{"formula": "InVTi₂", "sg": "#225", "xc": "r²SCAN", "maximum on-site magnetic moment [μB]": 2.14, "μ0M [T]": 0.31, "absolute DOS spin polarization at EF [%]": 19, "ferromagnetic stabilization energy relative to the lowest competing magnetic order [meV per magnetic atom]": 148}
{"formula": "PdLi₂", "sg": "#191", "xc": "r²SCAN", "crystallographic density Dx [g/cm3]": 4.81, "decomposition energy ΔEd (compound minus competing phases) [meV atom⁻¹]": -23, "crystal binding energy relative to isolated atoms [eV atom⁻¹]": 2.76, "density of states at the Fermi energy [per eV per atom]": 0.23}